transition-state theory on ωB97M-V//r²SCAN+rVV10 gives the reaction SiH4(g) + H* → SiH3* + H2(g) (exchange with a surface group; the molecule's Si atom gives one of its own H atoms to the leaving group, and takes the surface's) at a surface Si atom on H-covered Si(001)-2×1, strained by +3.0% in its plane (2.51 nm² cell) (remark: not checked against measurements) a log10(rate/s⁻¹) per free site from the gas at 1 Torr, 400 °C of -11.7, a log10(rate/s⁻¹) per free site from the gas at 1 Torr, 600 °C of -7.9, a log10(rate/s⁻¹) per free site from the gas at 1 Torr, 800 °C of -5.4, a log10(rate/s⁻¹) per free site from the gas at 1 Torr, 1000 °C of -3.7, a log10(k/s⁻¹) from the adsorbed state at 400 °C of -4.9 and a log10(k/s⁻¹) from the adsorbed state at 600 °C of -0.7. transition-state theory on HSE06-D3(BJ)//r²SCAN+rVV10 gives the etch step (*CH2)2(*O)SiF + H(g) → (*CH2)(*O)SiF• + *CH3 (H• breaking the Si-C back bond, from the C side; CH2 in place of two of the site's O neighbours) on α-cristobalite SiO2(101) with 4.9 single silanols per nm² (1.63 nm² cell) (remark: this method missed its lab check on barriers; semilocal DFT tends to lower or remove radicals' barriers) a log10(rate/s⁻¹) per free site, from the gas at 1 Torr and 25 °C of -17.3, a log10(rate/s⁻¹) per free site, from the gas at 1 Torr and 250 °C of -7.7 and a log10(rate/s⁻¹) per free site, from the gas at 1 Torr and 600 °C of -2.6.